Computed values

With r2SCAN on r2SCAN+rVV10 geometries, we obtain for an N atom (in C10H31N5Ta; bonded to H, 2 C and Ta) of reacted Ta(NMe2)5 (turned into C10H31N5Ta (with H from the slab, on O)) on amorphous SiO2 with 4.1 OH per nm² (coverage 0.69 per nm²) (remark: one small patch, and a learned potential made the glass; the surface is metastable, as it has a lower form; other products may be lower) a Bader charge of N (ground state) of -1.18 e, a Bader charge of N (with the core hole, counting its charge) of -1.17 e and an adsorbate's gain of Bader electrons with the core hole (which overstates the charge transfer) of 0.05.
With r2SCAN meta-GGA, we obtain for C migration by the interstitial mechanism in Pd (Fm-3m) (at the highest saddle for diffusion in three dimensions, C next to 4 Pd) (remark: run without spin, though r2SCAN would give the crystal moments; rough, from a coarse k-mesh) a relaxation volume of 10.8 Å³.
With r2SCAN meta-GGA, we obtain for interstitial H in amorphous In-Ga oxide (In:Ga = 1:5) (charge +1, as a hydroxyl whose O is bonded to Ga at 1.87 Å, In at 2.19 Å, with the next O 1.9 Å from H) (remark: a learned potential made the glass; this method's wavenumbers just missed their lab check) a harmonic O-H stretch wavenumber of 3499 cm-1, a O-H bond length of 0.978 Å and a Bader charge of H of 0.61 e.
With r2SCAN+rVV10, we obtain for hexafluoroacetylacetone (enol) adsorbed on bare β-Ga2O3(010) (molecular adsorption, coverage 0.73 nm⁻²) (remark: not checked against measurements; the surface is metastable, as it has a lower form; at best metastable, as a reacted form is lower in r2SCAN+rVV10; a bond of the surface opens) an adsorption energy (negative if bound) of -2.53 eV.